Calculated properties

K2NiOsO6 in No. 225 / r²SCAN+rVV10 / ΔH_f -1.44 eV atom⁻¹
La2SnI2 in No. 166 / rev-vdW-DF2 / magnetic moment per atom 0.00 μB/atom
GeOS in No. 148 / HSE / calculated band gap 4.01 eV
Ag2V3PoS6 in No. 189 / r²SCAN / ΔH_f -0.83 eV atom⁻¹
VMoN2 in No. 194 / r²SCAN / magnetic moment per atom 0.00 μB/atom
lutetium dodecaboride in No. 225 / r²SCAN / ρ_calc 4.91 g/cc / formation energy with respect to competing phases -28 meV per atom / crystal binding energy relative to isolated atoms 6.31 eV atom⁻¹ / DOS at the Fermi level 0.07 per eV per atom [measured: density = 4.868 g/cm³ (UB12 type, powder, X-ray density)]
L12 Pt3In in Pm-3m / r²SCAN / ρ_calc 17.97 g/cc / formation energy with respect to competing phases -38 meV per atom / crystal binding energy relative to isolated atoms 5.29 eV atom⁻¹ / DOS at the Fermi level 0.78 per eV per atom [measured: density = 18.33 g/cm³ (yixunite, given as specific gravity)]
CsSnIO6 in P312 / HSE / calculated smallest direct band-gap energy E_g,dir 4.37 eV
CaFeN2 in P-1 / r²SCAN / maximum local moment m_max 2.81 Bohr magnetons / μ_0M 0.00 T / FM stabilisation energy against the most favourable competing order -312 meV per magnetic atom
Cu2Mn3O8 in No. 12 / r²SCAN+U / ρ_calc 5.33 g/cc / formation energy with respect to competing phases 10 meV per atom [measured: density = 5.23 g/cm³ (monoclinic, single crystal, directly measured density, not X-ray)]
strontium metatantalate in No. 162 / the Bethe-Salpeter equation (on r²SCAN's bands) / lowest singlet exciton binding energy from the Bethe–Salpeter equation 1.320 eV / energy of the first bright exciton relative to the lowest singlet exciton 144 meV / offset above S_1 of the lowest singlet exciton that is not optically dark 144 meV / first bright exciton's total oscillator strength 0.30 per nm³ / lowest bright exciton oscillator strength for optimally polarised light 0.9 per nm³ / energy of the lowest singlet exciton relative to the lowest triplet 144.0 meV
Ac7Pt4As6 in No. 166 / r²SCAN / mean atomic volume 28.5 Å^3/atom
Ta2WB2P2 in P63/mmc / r²SCAN / ρ_calc 12.00 g/cc / formation energy with respect to competing phases 39 meV per atom / crystal binding energy relative to isolated atoms 6.86 eV atom⁻¹ / DOS at the Fermi level 0.31 per eV per atom
Rb2FeAuF6 in No. 225 / r²SCAN+U / ρ_calc 5.34 g/cc / formation energy with respect to competing phases 141 meV per atom
CsLiMn2As2 in No. 129 / r²SCAN+rVV10 / ΔH_f -0.68 eV atom⁻¹
MnVO3 in No. 9 / r²SCAN+U / ρ_calc 4.93 g/cc / formation energy with respect to competing phases 64 meV per atom